Calculated properties

HSE06-D3(BJ)//r²SCAN+rVV10 with a ωB97M-V cluster correction run on amorphous SiO2 with 1.4 free OH per nm², etch step (*O)SiF3 + HF(g) + NH3(g) → *OH + NH3(g) + SiF4(g) (HF breaking the last Si-O back bond, with NH3 as the proton's relay; once the site has reacted with 2 HF), at the Si that starts bonded to F at 1.56, F at 1.57, F at 1.58 and O at 1.59 Å, whose 1.59 Å bond breaks, 1.45 nm² cell (remark: r2SCAN+rVV10 missed its lab check on barriers; a barrierless path may exist; a higher saddle may lie on the way; one patch of a glass that a learned potential made; one site of one small amorphous model; the product is barely a minimum; the saddle covers only a later part of the step; the saddle covers only part of the step; the surface is metastable, as it has a lower form) finished: reverse barrier (from the adsorbed products) = 0.01 eV
HSE06-D3(BJ)//r²SCAN+rVV10 with a ωB97M-V cluster correction run on amorphous Si3N4 with 4.3 NH2 and 4.3 NH per nm², etch step (*N)3Si(NH2) + HCl(g) → (*N)3SiCl + NH3(g) (HCl replacing NH2), at the Si that starts bonded to N at 1.72, N at 1.75, N at 1.77 and N at 1.77 Å, whose 1.72 Å bond breaks, 1.16 nm² cell (remark: r2SCAN+rVV10 missed its lab check on barriers; a higher saddle may lie on the way; its edge-sharing tetrahedra may be unusually reactive; one patch of a glass that a learned potential made; one site of one small amorphous model; the saddle covers only a later part of the step; the saddle covers only part of the step; the surface is metastable, as it has a lower form) finished: reverse barrier (from the adsorbed products) = 1.52 eV